Mo on Ga's site in zinc-blende GaP (space group F-43m) (in its lowest form at each charge) was studied in r²SCAN (remark: not checked against measurements), where its relaxation volume of the defect with charge 0 equals 2.2 Å3, its biaxial strain coefficient of the defect formation energy ((001) plane, tensile positive), lowest value over all orientations, charge state 0 equals -23 meV/%, its largest (most positive or least negative) strain derivative of the formation energy among defect orientations, (001) biaxial tension, q = 0 equals 4 meV/%, its strain derivative of the defect formation energy for uniaxial stress along [110] (tensile strain positive), charge state 0, minimum over defect orientations equals -11 meV/% and its dE_f/dε for uniaxial stress ∥ [110] (ε > 0 in tension, q = 0, max. over orientations) equals 2 meV/%.
The etch step Cl2(g) → Cl (on 1 Hf and 1 O) + Cl (on 1 Hf), with the surface's Hf-O parted (Cl2 breaking its Cl-Cl bond) on clean monoclinic HfO$_{2}$($\bar{1}$11) surface (periodic surface cell, 1.31 nm² in area) was studied in rev-vdW-DF2//r2SCAN+rVV10 (remark: not checked against measurements; a higher saddle may lie on the way; the saddle covers only a later part of the step), where its ΔE‡ relative to the adsorbed state equals 0.32 eV and its transition state energy with respect to the separated reactants equals -0.34 eV.
A C atom (bonded to H and 2 C, and to Ta of the surface; C-C 1.36 to 1.47 Å, C-surface Ta 2.85 Å; one of 2 alike) of intact adsorbed MgCp2 on TaN(100) (cubic, clean, distorted) (0.65 nm⁻² coverage) was studied in r2SCAN ΔSCF on r2SCAN+rVV10 geometries (remark: not checked against measurements; the thin slab distorts; the surface is metastable, as it has a lower form; partly dissociated, with a bond stretched by over 18%; the slab is probably too thin, so it may be 0.4 eV off), where its core-level C 1s binding-energy shift (relative to C bonded to H, 2 C and Mg in gaseous MgCp2, after adding the adsorbate-free surface's work function) equals -2.12 eV, its initial-state part of the C 1s shift (relative to C bonded to H, 2 C and Mg in gaseous MgCp2, after adding the adsorbate-free surface's work function) equals 0.52 eV and its final-state (screening) part of the C 1s shift (relative to C bonded to H, 2 C and Mg in gaseous MgCp2, after adding the adsorbate-free surface's work function) equals -2.64 eV.
The Bi$_{Hf}$ defect in tetragonal HfSiO$_{4}$ (hafnium orthosilicate) (space group I4$_{1}$/amd, #141) (charge 0, spin 1/2, about D2d symmetry, nucleus: O with 1 Si at 1.62 Å and 2 Hf at 2.09 to 2.29 Å, 4.57 Å from the atom with the most spin, mean of 4 alike) was studied in r2SCAN on HSE06 geometries, where its site spin magnetisation (Voronoi-cell integration) equals 0.018 electrons.